We ran LDA on a two-dimensional crystal of monoclinic InAt₃ (C2/m) (1 layer) and found that its mh* (harmonic average over directions) is 0.504 m0. When MgHgPb2S2Se2 (P2/m) is calculated with HLE17, the mh* (harmonic average over directions) is 0.606 m0. When ScIn2N3 (P3m1) is calculated with AM05 (remark: doubtful), the mh* (harmonic average over directions) is 0.691 m0. When orthorhombic LaPSe (Pnma) is calculated with GGA-PBEsol, the mh* (harmonic average over directions) is 3.979 m0. When Ca4NiS6 (R-3c) is calculated with optPBE-vdW, the mh* (harmonic average over directions) is 0.616 m0. We ran rVV10 on a sheet of Hf3Zr2S2Se8 (Cm) (1 layer) and found that its mh* (harmonic average over directions) is 0.192 m0. We ran vdW-DF2 on Zn5STe4 (Imm2) and found that its mh* (harmonic average over directions) is 0.375 m0. We ran r²SCAN on CsRbNa2Zn2S4 (C2) and found that its mh* (harmonic average over directions) is 0.909 m0 and its mixing enthalpy with respect to C2/c CsNaZnS₂ and C2/c RbNaZnS₂ is 2.834 meV per atom.